Compound	Symmetry	Functional	Electronic mean free path ℓ at room temperature calculated with r²SCAN [nm]
Ga$_{2}$Cu$_{9}$Y	I4$_{1}$/amd, No. 141	phonons alone in r²SCAN, at 300 K	5.1
ordered Hf$_{0.5}$Ti$_{0.5}$C	R$\bar{3}$m, No. 166	phonons alone in r²SCAN, at 300 K	20.9